Calculated properties

Q: What does HSE give for the N_As⁰ defect in Ga3AlN3As in Cm (relative to the pure elements, supercell of 32 atoms) (remark: doubtful: it includes the strain energy of another functional's geometry)?
A: The formation energy is -2.0 eV.

Q: What does HSE give for the Va_Y⁰ defect (9-fold site) in Y5InAl2 in Fmmm (relative to the pure elements, supercell of 32 atoms) (remark: doubtful: it includes the strain energy of another functional's geometry)?
A: The formation energy is 2.6 eV.

Task: estimate the MACE-MPA-0 (machine-learned potential) result for the Va_Rh⁰ defect in FeRh2S4 in I41/amd (relative to the pure elements, supercell of 28 atoms).
Answer: formation energy 1.6 eV

Q: What does PET-OMat-S (machine-learned potential) give for a neutral Sb-on-As antisite (5-fold site) in La2Ir4SbAs3 in P-4m2 (30-atom cell, from the pure elements)?
A: The formation energy is 0.3 eV.

Q: What does AM05 give for the O_i⁰ defect in InAl5As6 in P1 (relative to the pure elements, supercell of 36 atoms) (remark: doubtful: it includes the strain energy of another functional's geometry)?
A: The formation energy is -1.3 eV.

Task: estimate the rMS-RPBEl result for the Va_O⁰ defect (site 2 of 2) in ScInO3 in R3 (relative to the pure elements, supercell of 40 atoms) (remark: doubtful: it includes the strain energy of another functional's geometry).
Answer: formation energy 3.5 eV

Q: What does PET-OMAD-S (machine-learned potential) give for a neutral B vacancy in LaPt3PdB in P-31m (36-atom cell, from the pure elements)?
A: The formation energy is 0.8 eV.

Q: What does r2SCAN+rVV10 give for the Va_As⁰ defect (site 3 of 4) in Ga2AlPAs2 in P3m1 (relative to the pure elements, supercell of 48 atoms) (remark: doubtful: it includes the strain energy of another functional's geometry)?
A: The formation energy is 4.3 eV.

Task: estimate the SCAN+rVV10 result for the Va_As⁰ defect in SrRhAs in P63/mmc (relative to the pure elements, supercell of 24 atoms) (remark: doubtful: it includes the strain energy of another functional's geometry).
Answer: formation energy 3.3 eV

Task: estimate the TPSS result for the Va_F⁰ defect in SrSnF6 in P312 (relative to the pure elements, supercell of 24 atoms) (remark: doubtful: it includes the strain energy of another functional's geometry).
Answer: formation energy 4.7 eV

Task: estimate the DFT-LDA result for the Va_Mg⁰ defect (next to 10 Mg and 2 Sn) in Mg14NiSn in P-6m2 (relative to the pure elements, supercell of 32 atoms) (remark: doubtful: it includes the strain energy of another functional's geometry).
Answer: formation energy 1.0 eV

Q: What does MACE-MPA-0 (machine-learned potential) give for the Va_Te⁰ defect in TeO3 in P6322 (48-atom supercell, O-rich conditions)?
A: The formation energy is 7.3 eV.